compound  method  remark  result  lab value
nickel (001) deposited on titanium dioxide (001) (brookite type)  r2SCAN+rVV10 with HSE06 band edges  -  electron injection barrier 0.67 eV  Ni on TiO2 (rutile): Schottky barrier for electrons = 1.1 eV (film, 298 K, effective barrier, thermally grown oxide on Ti, current-voltage)
Sc$_5$Si$_3$ in contact with silicon (100), with interfacial Ag  r2SCAN with HSE06 band edges  this method failed its lab check  electron injection barrier 0.21 eV; hole injection barrier 0.91 eV  -
Na(110) on ZrO2(210) (polar orthorhombic hafnia structure)  r2SCAN+rVV10 with HSE06 band edges  -  electron injection barrier 0.78 eV  -
NiSi2 on Si(001), with segregated Ba  r2SCAN with HSE06 band edges  this method failed its lab check  electron injection barrier -0.05 eV; hole injection barrier 1.17 eV  -